YFeO3 (R3c) by r2SCAN -> maximal altermagnetic spin-splitting energy 0.13 eV, average altermagnetic spin splitting 0.025 eV, energy gain of the most stable altermagnetic configuration over the lowest non-altermagnetic one 81.3 meV per magnetic atom
NiFeHTeO6 (P21) by r2SCAN+U -> maximal altermagnetic spin-splitting energy 0.30 eV, average altermagnetic spin splitting 0.063 eV, energy gain of the most stable altermagnetic configuration over the lowest non-altermagnetic one 4.9 meV per magnetic atom
nickelous oxide (NiO) (P63/mmc, no. 194) by r2SCAN+U -> maximal altermagnetic spin-splitting energy 0.17 eV, average altermagnetic spin splitting 0.023 eV, energy gain of the most stable altermagnetic configuration over the lowest non-altermagnetic one 11.2 meV per magnetic atom
LiNbO3-type nickel titanium trioxide by r2SCAN+U -> maximal altermagnetic spin-splitting energy 0.23 eV, average altermagnetic spin splitting 0.033 eV, energy gain of the most stable altermagnetic configuration over the lowest non-altermagnetic one 2.5 meV per magnetic atom
YMoO3 (R3c, no. 161) by r2SCAN+U -> maximal altermagnetic spin-splitting energy 0.13 eV, average altermagnetic spin splitting 0.027 eV, energy gain of the most stable altermagnetic configuration over the lowest non-altermagnetic one 14.7 meV per magnetic atom
Ti2O3 (Cc) by r2SCAN+U -> maximal altermagnetic spin-splitting energy 0.08 eV, average altermagnetic spin splitting 0.018 eV, energy gain of the most stable altermagnetic configuration over the lowest non-altermagnetic one 5.0 meV per magnetic atom
dimolybdenum pentoxide (Mo2O5) (C2/c, no. 15) by r2SCAN+U -> maximal altermagnetic spin-splitting energy 0.85 eV, average altermagnetic spin splitting 0.279 eV, energy gain of the most stable altermagnetic configuration over the lowest non-altermagnetic one 0.5 meV per magnetic atom
rhombohedral BiFeO3 (R3c) by r2SCAN+U -> maximal altermagnetic spin-splitting energy 0.29 eV, average altermagnetic spin splitting 0.052 eV, energy gain of the most stable altermagnetic configuration over the lowest non-altermagnetic one 58.6 meV per magnetic atom
cobaltous oxide (CoO) (P63/mmc, no. 194) by r2SCAN+U -> maximal altermagnetic spin-splitting energy 0.48 eV, average altermagnetic spin splitting 0.092 eV, energy gain of the most stable altermagnetic configuration over the lowest non-altermagnetic one 38.7 meV per magnetic atom
BaCuSi2O6 (I41/acd) by r2SCAN -> maximal altermagnetic spin-splitting energy 0.03 eV, average altermagnetic spin splitting 0.006 eV, energy gain of the most stable altermagnetic configuration over the lowest non-altermagnetic one 0.1 meV per magnetic atom
K2CuMn2(SeH)Se3 (Aem2) by r2SCAN -> maximal altermagnetic spin-splitting energy 0.30 eV, average altermagnetic spin splitting 0.044 eV, energy gain of the most stable altermagnetic configuration over the lowest non-altermagnetic one 1.0 meV per magnetic atom
Co3O2F4 (P21, no. 4) by r2SCAN -> maximal altermagnetic spin-splitting energy 0.27 eV, average altermagnetic spin splitting 0.028 eV, energy gain of the most stable altermagnetic configuration over the lowest non-altermagnetic one 0.0 meV per magnetic atom
CaFeVO5 (C2/c, no. 15) by r2SCAN+U -> maximal altermagnetic spin-splitting energy 0.16 eV, average altermagnetic spin splitting 0.027 eV, energy gain of the most stable altermagnetic configuration over the lowest non-altermagnetic one 0.9 meV per magnetic atom
Fe2VO5 (C2/c, no. 15) by r2SCAN+U -> maximal altermagnetic spin-splitting energy 0.45 eV, average altermagnetic spin splitting 0.162 eV
FeO (P42/mmc) by r2SCAN+U -> maximal altermagnetic spin-splitting energy 1.97 eV, average altermagnetic spin splitting 0.614 eV, energy gain of the most stable altermagnetic configuration over the lowest non-altermagnetic one 3.3 meV per magnetic atom
double perovskite Sr2YbRuO6 by r2SCAN -> maximal altermagnetic spin-splitting energy 0.13 eV, average altermagnetic spin splitting 0.019 eV, energy gain of the most stable altermagnetic configuration over the lowest non-altermagnetic one -0.7 meV per magnetic atom
SrFeVO5 (C2/c, no. 15) by r2SCAN+U -> maximal altermagnetic spin-splitting energy 0.16 eV, average altermagnetic spin splitting 0.033 eV, energy gain of the most stable altermagnetic configuration over the lowest non-altermagnetic one 1.5 meV per magnetic atom
Ni2PdO4 (Cmmm, no. 65) by r2SCAN+U -> maximal altermagnetic spin-splitting energy 0.57 eV, average altermagnetic spin splitting 0.094 eV, energy gain of the most stable altermagnetic configuration over the lowest non-altermagnetic one 0.6 meV per magnetic atom
V4O5 (P41, no. 76) by r2SCAN+U -> maximal altermagnetic spin-splitting energy 0.19 eV, average altermagnetic spin splitting 0.037 eV, energy gain of the most stable altermagnetic configuration over the lowest non-altermagnetic one 0.0 meV per magnetic atom
AgFe4F14 (C2/c, no. 15) by r2SCAN+U -> maximal altermagnetic spin-splitting energy 0.05 eV, average altermagnetic spin splitting 0.010 eV, energy gain of the most stable altermagnetic configuration over the lowest non-altermagnetic one 16.5 meV per magnetic atom
Ni2Ge3O6(CO3)2 (C2/m, no. 12) by r2SCAN+U -> maximal altermagnetic spin-splitting energy 0.26 eV, average altermagnetic spin splitting 0.053 eV, energy gain of the most stable altermagnetic configuration over the lowest non-altermagnetic one -0.1 meV per magnetic atom
V2SiO4 (Pnma, no. 62) by r2SCAN+U -> maximal altermagnetic spin-splitting energy 0.03 eV, average altermagnetic spin splitting 0.003 eV, energy gain of the most stable altermagnetic configuration over the lowest non-altermagnetic one 0.1 meV per magnetic atom
YTi2O5 (Pmn21, no. 31) by r2SCAN+U -> maximal altermagnetic spin-splitting energy 0.00 eV, average altermagnetic spin splitting 0.001 eV, energy gain of the most stable altermagnetic configuration over the lowest non-altermagnetic one -0.8 meV per magnetic atom
PbCuO2 (Imma, no. 74) by r2SCAN+U -> maximal altermagnetic spin-splitting energy 0.30 eV, average altermagnetic spin splitting 0.054 eV, energy gain of the most stable altermagnetic configuration over the lowest non-altermagnetic one 9.5 meV per magnetic atom